ordered Ba0.5Sr0.5Cl2 (P4/mmm) was studied in LDA, where its me* equals 0.39 mₑ.

Within PBEsol+D3, In3Ga2AlP6 (Pm) (shear strain of +2.25% between the [010] and [100] directions) is found to have a me* of 0.10 mₑ.

Within optB88-vdW, TiSi3O8 (P2/m) ((001)-plane biaxial strain: +1%) (remark: doubtful) is found to have a me* of 1.13 mₑ.

ordered Ga0.2Al0.8N (I4/m) was studied in WC, where its me* equals 0.45 mₑ.

Within PBEsol, zincblende MgTe (under 3 GPa) is found to have a me* of 0.36 mₑ.

Within HSE06, Cd5ZnSSe5 (P3m1) ((0001) plane strained biaxially by -3%, remaining dimensions unchanged) is found to have a me* of 0.13 mₑ.

Within PBEsol, Cd4PbS3Te2 (Cm) (at the lattice parameters of Cd4HgS3Te2) is found to have a me* of 0.34 mₑ.

Within SCAN, CsGaBr6 (P1) (remark: doubtful) is found to have a me* of 2.66 mₑ.